As measured, FeS (P-62c) has a band gap of 0.1 eV (p-type). r2SCAN+rVV10 gives mackinawite (iron(II) sulfide) (P4/nmm) a calculated band gap of 0.6 eV.

r2SCAN predicts that Mg2Ga2O5 (P21/m) has a calculated band gap of 3.6 eV.

r2SCAN+U gives triclinic VSbF8 (P-1) a calculated band gap of 1.5 eV.

r2SCAN gives Ti2W8Mn5 (P42/mnm) a calculated band gap of 0.0 eV.

r2SCAN gives Zr2GeN4 (Imma) a calculated band gap of 0.2 eV.

HSE06 predicts that MgBe3SiP4 (P63mc) has a calculated band gap of 0.8 eV.

r2SCAN predicts that monoclinic HfZnSi2 (P2/m) has a calculated band gap of 0.0 eV.

r2SCAN gives CaHfO (P-3m1) a calculated band gap of 0.0 eV.